Crystal & Method & Remark & Hopping diffusion barrier in the easiest direction [eV] \\
\hline
Mn/Ti(0001) (single adatom, 3% biaxial compression) & RPBE & not checked against measurements; the adatom is metastable, as it's lower once it enters or rearranges the surface; probably depends on the cell's size; functionals disagree on its spin; the clean slab's structure differs between functionals & 0.011 \\